Q: What does r2SCAN+rVV10 with HSE06 band edges give for P-42_1m BaSe3 (001) deposited on Pnna GeAsSe (001)?
A: The valence-band edge of BaSe3 above that of GeAsSe is -0.46 eV and the conduction-band edge of BaSe3 above that of GeAsSe is -0.88 eV.

Q: What does r2SCAN+rVV10 give for P-6c2 BaTiSi3O9(11-20) on C2/c Ta2O5(100)?
A: The work of separation per unit area is 1.21 J m⁻², the shortest film–substrate distance is 1.61 Å and the interface dipole potential is 1.32 eV.

Task: estimate the r2SCAN with hybrid band edges result for amorphous Al0.7Ba0.3O1.35 on 4H-SiC (remark: a learned potential made the glass; this method failed a lab check: barrier for electrons).
Answer: conduction band discontinuity (Al0.7Ba0.3O1.35 relative to 4H-SiC) 1.211 eV

Q: What does r2SCAN+rVV10 give for Fm-3m MgS (100) on Pnma Nd2S3 (100)?
A: The work of separation per unit area is 0.43 J m⁻², the shortest film–substrate distance is 2.59 Å and the interface dipole potential is -0.23 eV.

Task: estimate the r2SCAN+rVV10 with HSE06 band edges result for Fm-3m K2S (111) deposited on P-3m1 Ge2As2Te5 (0001).
Answer: valence-band edge of K2S above that of Ge2As2Te5 -0.47 eV and conduction-band edge of K2S above that of Ge2As2Te5 2.43 eV

Q: What does r2SCAN+rVV10 with HSE06 band edges give for I-42d MgGeP2 (001) deposited on P-4m2 AlInAs2 (001) [zincblende (100)] (remark: not checked against measurements)?
A: The valence-band edge of MgGeP2 above that of AlInAs2 is -0.53 eV and the conduction-band edge of MgGeP2 above that of AlInAs2 is 0.16 eV.

Q: What does DFT (r2SCAN) give for a Zr3Au/4H-SiC (000-1) stack?
A: The interface energy per unit area is 1.03 J m⁻².

Q: What does r2SCAN+rVV10 give for Fd-3m ZrMo2 (100) on I4/mmm Sr2TiO4 (001) (remark: this method failed a lab check: work of separation)?
A: The work of separation per unit area is 1.86 J m⁻².

Q: What does r2SCAN with HSE06 band edges give for YIr2 on c-BN(110) (remark: this method failed its lab check)?
A: The n-type Schottky barrier height is 2.33 eV and the p-type Schottky barrier height is 3.46 eV.

Task: estimate the r2SCAN with HSE06 band edges result for a Mo3Si/InAs (110) stack (remark: this method failed a lab check: a barrier's change between two contacts on one III–V crystal; this method failed a lab check: a barrier's change between two nitrides or other such compounds on Si or Ge).
Answer: n-type Schottky barrier height -0.61 eV and p-type Schottky barrier height 0.86 eV

Task: estimate the a dielectric-dependent hybrid + SOC result for the junction between KTaO3 and SrTi0.25Ge0.75O3, (001) orientation, at the in-plane lattice constant of SrTiO3 (remark: this method failed a lab check: barrier for electrons).
Answer: conduction-band edge of SrTi0.25Ge0.75O3 above that of KTaO3 0.681 eV

Task: estimate the r2SCAN+rVV10 result for Ni (111) in contact with YOF (0001) (remark: this method failed a lab check: a work of adhesion's change between two substrates).
Answer: interface separation energy 0.57 J m⁻², work of adhesion (lesser of the work of separation and twice the metal surface energy) 0.57 J m⁻² and angle of contact 140 degrees